Formula & Space group & System & measured & Method & Remark & Result \\
\hline
MgCoFe$_4$O$_8$ & R3m, rhombohedral & - & - & r2SCAN+U and HSE06 & - & highest polar LO phonon frequency 683 cm^-1 \\
Rb$_2$CaH$_4$ & I4/mmm, tetragonal & conduction electrons & - & r2SCAN with spin–orbit coupling & - & Seebeck coefficient at 600 K and a carrier concentration of 1e+18 cm⁻³ -675 μV/K; Seebeck coefficient at 600 K and a carrier concentration of 1e+19 cm⁻³ -477 μV/K; Seebeck coefficient at 600 K and a carrier concentration of 1e+20 cm⁻³ -279 μV/K; Seebeck coefficient at 600 K and a carrier concentration of 1e+21 cm⁻³ -101 μV/K \\
SrAl$_{12}$O$_{19}$ & P6$_3$mc, hexagonal & - & - & r2SCAN & signs depend on the cell's orientation & frequency-doubling coefficient d$_{33}$ -0.14 pm/V; frequency-doubling coefficient d$_{31}$ 0.07 pm/V \\
Cs2NaSmCl6 & Fm-3m & - & - & r2SCAN+rVV10 & 4f levels left out & hull distance 0.0 meV per atom; D$_{calc}$ 3.49 g/cm3 \\
Bi4SnS7 & P-3m1 & holes & - & HSE06 with spin–orbit coupling & - & Seebeck coefficient at 600 K and a carrier concentration of 1e+18 cm⁻³ -109 μV/K; Seebeck coefficient at 600 K and a carrier concentration of 1e+19 cm⁻³ 484 μV/K; Seebeck coefficient at 600 K and a carrier concentration of 1e+20 cm⁻³ 342 μV/K; Seebeck coefficient at 600 K and a carrier concentration of 1e+21 cm⁻³ 141 μV/K \\
CuMg$_{14}$AlO$_{16}$ & P4/mmm, tetragonal & - & - & r2SCAN & - & average vibrational frequency of the copper atoms 122 cm^-1; average vibrational frequency of the magnesium atoms 346 cm^-1; average vibrational frequency of the aluminum atoms 370 cm^-1; average vibrational frequency of the oxygen atoms 444 cm^-1 \\
DySe$_2$ & P4/nmm, tetragonal & - & - & r2SCAN & - & distance between nearest selenium atoms 2.87 Å; closest Dy–Se contact distance 2.96 Å \\
AgCuIn$_2$Te$_2$Se$_2$ & C2, monoclinic & 300 K & - & r2SCAN+rVV10 & - & single-grain lattice thermal conductivity κ$_l$ (a axis, 100 nm grain) 1.2 W/(m·K); lattice thermal conductivity along the b axis within a single 100 nm grain 1.0 W/(m·K); κ$_L$ ∥ c (within one 100 nm grain) 1.3 W/(m·K) \\
CdSc2Se4 & Fd-3m & at 600 K & - & r2SCAN+rVV10 & - & frequency at 50% cumulative lattice thermal conductivity 31 cm^-1; frequency at 90% cumulative lattice thermal conductivity 106 cm^-1 \\
MgCdTe2 & P3m1 & holes & - & r2SCAN with spin–orbit coupling & The undoped crystal's own electrons and holes change the coefficient by 10 μV/K or more up to 10¹⁸ per cm³ at 900 K, and the second set's often at heavier doping and lower temperature too. Those values hang on the gap, and on giving electrons and holes the same relaxation time. r2SCAN usually makes a gap too narrow. HSE06 gives these bands a gap of 1.52 eV & Seebeck coefficient at 900 K and a carrier concentration of 1e+18 cm⁻³ 676 μV/K; Seebeck coefficient at 900 K and a carrier concentration of 1e+19 cm⁻³ 489 μV/K; Seebeck coefficient at 900 K and a carrier concentration of 1e+20 cm⁻³ 293 μV/K; Seebeck coefficient at 900 K and a carrier concentration of 1e+21 cm⁻³ 117 μV/K \\
zinc-blende GaN & F-43m & - & electronic permittivity = 5.35 (zinc blende, single crystal, 300 K) & r2SCAN & - & rate of change of band-gap energy with temperature at 300 K -0.40 meV/K; zero-point renormalisation (ZPR) of E$_g$ -232 meV; band gap renormalization at 300 K -296 meV; change in band gap from 0 to 300 K -64 meV; average electronic permittivity ε$_{el}$ 5.50 \\
K$_2$PtTe$_2$ & Immm, orthorhombic & - & - & r2SCAN with spin–orbit coupling & The undoped crystal's own electrons and holes change the coefficient by 10 μV/K or more up to 10¹⁹ per cm³ at 900 K, and the second set's often at heavier doping and lower temperature too. Those values, of which some even have their sign reversed, hang on the gap, and on giving electrons and holes the same relaxation time. r2SCAN usually makes a gap too narrow. HSE06 gives these bands a gap of 1.39 eV & undoped a-axis Seebeck coefficient at 600 K -518 μV/K; undoped a-axis Seebeck coefficient at 900 K -333 μV/K; intrinsic S$_{bb}$(600 K) -613 μV/K; intrinsic S$_{bb}$(900 K) -451 μV/K; thermoelectric power of the undoped crystal parallel to the c axis at 600 K 707 μV/K; thermoelectric power of the undoped crystal parallel to the c axis at 900 K 553 μV/K \\